1. Ag2SrBaS2Se (space group Cm, no. 8), at a pressure of 2 GPa: SCAN theoretical band gap E_g 1.3 eV
2. ordered Sn0.5Ge0.5S0.25Te0.5Se0.25 (space group Pm, no. 6): r2SCAN+rVV10 a 4.725 angstrom, b-axis length 4.056 angstrom, c-axis lattice parameter 11.45 angstrom, density ρ 5.670 g/cc, mean distance to the closest neighbouring atom 2.652 angstrom, β (conventional cell) 90.76 deg
3. GePTe3 (space group R-3, no. 148), biaxially strained by +1.5% in the (0001) plane: vdW-DF3-opt2 (remark: without LO-TO splitting) highest phonon wavenumber at q = 0 (without LO–TO splitting) 277 1/cm
4. Au2Pd2Mo (space group P-3m1, no. 164): EAM (force field) (remark: without LO-TO splitting) highest phonon wavenumber at q = 0 (without LO–TO splitting) 191 1/cm
5. ZnPdAu2 (space group P4/mmm, no. 123): HSE06 (remark: without LO-TO splitting) highest phonon wavenumber at q = 0 (without LO–TO splitting) 175 1/cm
6. corundum-type indium sulfide: PET-OMat-S+D3(BJ) (machine-learned potential) ΔE (vs. C2/m phase) -10.44 meV atom⁻¹
7. Ag2CdSiSeTe3 (space group Cm), -3.6% biaxial strain in the (100) plane: HSE06 longest center-to-vertex distance in the Si coordination polyhedron 2.536 angstrom, out-of-plane strain ε_⊥ for the (100) orientation 3.188 %
8. ordered Hg0.75Zn0.25Te (space group I-42m, no. 121): optB88-vdW formation energy -0.2 eV/atom
9. chlorine (space group Cmce, no. 64), at a pressure of 2 GPa: HSE06+D3 lowest optical phonon frequency at Γ (imaginary shown as negative) 47.73 1/cm
10. Y4Se3SCl4 (space group Fmm2, no. 42), under +1.5% shear between [100] and [001]: DSH theoretical band gap E_g 4.2 eV
11. LaAlCl6 (space group Fm-3m): PBEsol (remark: without LO-TO splitting) highest phonon wavenumber at q = 0 (without LO–TO splitting) 351 1/cm
12. SnNb2 (space group Fmmm, no. 69): PBEsol (remark: doubtful: it relaxed to a cell whose proportions differ from the given one's by over 8%) theoretical band gap E_g 0.0 eV
13. ordered SrBa0.5Ca0.5MgPAs (space group Cm, no. 8): r2SCAN+D3(BJ) ε_s 14
14. zirconium disulfide (space group P63mc, no. 186), +1% uniaxial deformation along [11-20]: HISS theoretical band gap E_g 2.3 eV; vs expt.: unstrained ZrS2 (P-3m1): band gap 1.82 eV
15. MoBr6 (space group P-31m, no. 162), at a pressure of 4.5 GPa: LDA (remark: without LO-TO splitting) highest phonon wavenumber at q = 0 (without LO–TO splitting) 254 1/cm
16. Sc2MgO (space group R3m, no. 160): SevenNet-l3i5 (machine-learned potential) single-crystal elastic constant C44 37.37 GPa, Poisson's ratio (Hill) 0.332, longitudinal wave speed c_L in a polycrystal 7.288 km/s, polycrystalline shear wave velocity 3.652 km/s, Debye temperature from elastic constants 472.3 K
17. KHBr2 (space group R-3m, no. 166): PBEsol lowest optical phonon frequency at Γ (imaginary shown as negative) 53.66 1/cm, relative permittivity ε_r (electronic contribution, averaged over directions) 2.404, directionally averaged long-wavelength refractive index 1.551, birefringence (n_e − n_o) 0.267
18. zirconium(IV) nitride (space group C2/m, no. 12): HSE06 theoretical E_g^dir 1.706 eV; vs expt.: Zr3N4 (cubic Th3P4 type, I-43d): band gap 1.6 eV (direct; spectroscopy combined with theory, soft X-ray spectroscopy)
19. Cs5AuO2Se (space group P4/mmm): WC (remark: doubtful: it includes the strain energy of another functional's geometry) formation energy -1.1 eV/atom
20. ordered Sn0.6Ge0.4 (space group Imm2, no. 44): r2SCAN lowest optical phonon frequency at Γ (imaginary shown as negative) 38.75 1/cm
21. RhIrW2 (space group P4/mmm, no. 123): r2SCAN (remark: without LO-TO splitting) highest phonon wavenumber at q = 0 (without LO–TO splitting) 191 1/cm
22. Si3C2 (space group Cm, no. 8), biaxially strained by +0.8% in the (001) plane: r2SCAN lowest optical phonon frequency at Γ (imaginary shown as negative) 166.7 1/cm
23. TaZrLaO6 (space group P-31c, no. 163), cell parameters taken from LaTiTaO6: r2SCAN ε_s 21
24. RuTaO4 (space group Cmmm, no. 65): revTPSS magnetic moment 0.2 μ_B/atom